At the r²SCAN level, C1 Hf1 N3 Ti3 in #99 shows an energy of formation of -1.72 eV per atom.
According to r²SCAN, CaMg2Sb2 in P-3m1 has an energy of formation of -0.88 eV per atom.